Simulation summary

Crystal  System  Functional  Remark  Result
CHOH adsorbed on Rh(111) precovered with 3.0 PF3 per nm²  1.01 nm² cell  optB88-vdW//rev-vdW-DF2  the same calculation in rev-vdW-DF2 missed its lab check on clean surfaces; an adsorbed state may be short-lived  E_form (ref. CH₄(g), H₂O(g), H₂(g)) 1.12 eV; shift in adsorption energy vs. the clean surface (positive if weaker) -0.09 eV
antipolar orthorhombic (Pbca) HfO2 with Ce on 6.25% of the cation sites  clamped to the polar phase's (001) plane at +3% biaxial strain, in its own lowest orientation, one quasi-random Hf30Ce2O64 cell  r²SCAN+rVV10  -  Q_Bader(Ce), mean 2.41 e; Q_Bader(Hf), mean 2.73 e; Q_Bader(O), mean -1.36 e
removal of one chlorine atom from an isolated TaCl₅(PH₃) molecule to leave TaCl₄(PH₃)  -  CCSD(T)//ωB97X-D3(BJ)  not checked against measurements  BDE(0 K) 3.64 eV
B1 lead selenide  Cl-for-Se substitution, dopant-favourable growth limit, (Δμ_Cl, Δμ_Se) = (-2.19, -1.33) eV with respect to the elements  r²SCAN+rVV10 with HSE06 band edges + a hydrogenic model with r²SCAN's band mass  not checked against measurements  formation energy E_f of the defect with charge 0 for a Fermi level at the top of the valence band 0.31 eV